r2SCANh run on RbLuZnSe3 [Cmcm] finished: calculated least direct gap = 3.23 eV, calculated band gap with spin-orbit coupling = 3.12 eV, density = 5.56 g/cm³, energy above competing phases = -10 meV/atom